Simulation summary

## CuSe2(010) with a SrSn2As2(0001) overlayer
r2SCAN+rVV10 results
work of separation: 0.466 J/m²
shortest distance across: 3.10 Å
contact potential: -1.38 eV

## MgGeAs2(100) with an InGa3N4(010) [wurtzite (11-20)] overlayer
r2SCAN+rVV10 results
work of separation: 1.47 J/m²
shortest distance across: 1.88 Å
interface dipole: 0.623 eV

## CoCu electrode on a-ZrO2
r2SCAN results
remark: a learned potential made the glass; this method failed a lab check: effective work function on HfO₂
effective work function: 4.22 eV

## AgGaSe2(101) contacted by Ag(110)
r2SCAN+rVV10 with HSE06 band edges results
remark: this method failed a lab check: a barrier's change between two metals on one substrate
electron barrier: 0.528 eV
hole barrier: 0.861 eV
measured: Ag on AgGaSe2: Schottky barrier for holes 1.04 eV (ideality factor 2.2, C/V)

## Cmcm HfGe2(010) on Cmcm MgTi2O5(001)
r2SCAN+rVV10 results
remark: this method failed a lab check: work of separation
work of separation: 1.64 J/m²

## InAlP2(110) covered by CoSi2
r2SCAN results
interface energy: 1.50 J/m²

## β-In0.25Ga1.75O3/β-Ga2O3 heterojunction, (001) orientation, at the in-plane lattice constant of β-AlIn0.25Ga0.75O3
a dielectric-dependent hybrid+SOC results
remark: this method failed a lab check: barrier for holes
hole barrier from the first layer into the second: 0.0119 eV

## ZrGeO4(001) with a rhombohedral Ga2O3(10-11) overlayer
r2SCAN+rVV10 results
work of separation: 1.48 J/m²
shortest distance across: 1.84 Å
interface dipole: 0.603 eV

## film of LiCl(100) on CuGaSe2(103)
r2SCAN+rVV10 with HSE06 band edges results
valence offset (film less substrate): -3.19 eV
conduction offset (film less substrate): 3.34 eV

## BaMg2Sb2(10-11) contacted by W2C(101)
r2SCAN+rVV10 with HSE06 band edges results
remark: this method failed a lab check: a barrier's change between two metals on one substrate
electron barrier: 0.0733 eV
hole barrier: 1.09 eV

## BiOCl(001) contacted by Ag(100)
r2SCAN+rVV10 with HSE06 band edges results
remark: this method failed a lab check: a barrier's change between two metals on one substrate
electron barrier: -0.320 eV
hole barrier: 3.68 eV

## Si(100) covered by HfGe2
r2SCAN with HSE06 band edges results
electron barrier: 0.398 eV
hole barrier: 0.721 eV

## Th(111) with a Nd(0001) overlayer
r2SCAN+rVV10 results
work of separation: 1.98 J/m²
shortest distance across: 3.27 Å
contact potential: -0.244 eV

## ilmenite-type CaSnO3(0001) contacted by Cu(111)
r2SCAN+rVV10 with HSE06 band edges results
remark: this method failed a lab check: a barrier's change between two metals on one substrate
electron barrier: 1.15 eV
hole barrier: 3.65 eV

## film of CsBr(110) on HfSiO4(100)
r2SCAN+rVV10 with HSE06 band edges results
valence offset (film less substrate): 1.12 eV
conduction offset (film less substrate): -0.607 eV

## RuTe2(110) with an Al(100) overlayer, fit 3
r2SCAN+rVV10 results
remark: this method failed a lab check: work of separation
work of separation: 1.84 J/m²